formula  symmetry  system  theory  remark  isotropic ⁴⁵Sc hyperfine coupling constant A_iso [MHz]  axial anisotropic part b of the scandium-45 hyperfine tensor (A∥ = a + 2b) [MHz]
4H-carborundum  P63mc, #186  Sc on the Si site adjacent to Mg on the Si site, 4H polytype, charge -1, spin 1, on the hexagonal site of Si and the quasi-cubic site of Si, about C1 symmetry, nucleus: Sc with 4 C at 2.10 to 2.18 Å, part of the defect, 2.1 Å from the atom with the most spin  r2SCAN on HSE06 geometries  transition-metal guests' couplings missed their lab check; the ground state is unsure  26.5  14.0
baddeleyite-type hafnium(IV) oxide  -  interstitial Cu adjacent to Sc on the Hf site, charge -1, spin 1/2, about C1 symmetry, nucleus: Sc with 7 O at 2.11 to 2.31 Å and 1 Cu at 2.58 Å, part of the defect, 2.58 Å from the atom with the most spin  PBEsol on HSE06 geometries  transition-metal guests' couplings missed their lab check; this charge is never the stable one  -2.23  0.67
hafnium zirconate  Pc, #7  Sc on the Hf site adjacent to La on the Zr site, polar orthorhombic phase, Hf and Zr in alternate (001) planes, charge -1, spin 1/2, about C1 symmetry, nucleus: Sc with 7 O at 2.03 to 2.40 Å, part of the defect, 2.09 Å from the atom with the most spin  r2SCAN on HSE06 geometries  transition-metal guests' couplings missed their lab check; this charge is never the stable one  -15.2  0.97
monoclinic ZrO2  P21/c  Sc on Zr's site next to Sc on Zr's site, charge -1, spin 1/2, about C1 symmetry, nucleus: Sc with 7 O at 2.06 to 2.35 Å, part of the defect, 2.19 Å from the atom with the most spin  r2SCAN on HSE06 geometries  transition-metal guests' couplings missed their lab check; this charge is never the stable one  -15.5  -0.24
MgO  Fm-3m  Sc on Mg's site next to Sc on Mg's site, charge +1, spin 1/2, about D2h symmetry, nucleus: Sc with 6 O at 2.11 to 2.17 Å, part of the defect and with the most spin, mean of 2 alike  DD-PBE0 on HSE06 geometries  transition-metal guests' couplings missed their lab check; the orbital term is left out, and may be large  -52.0  -20.7